Computed values

1. monoclinic Pb$_3$SnSeS$_3$ in Cm: hybrid DFT (HSE06) (remark: doubtful: it includes the strain energy of another functional's geometry) excess enthalpy over a mechanical mixture of C2/m Pb$_3$SnS$_4$ and C2/m Pb$_3$SnSe$_4$ 3.368 meV atom⁻¹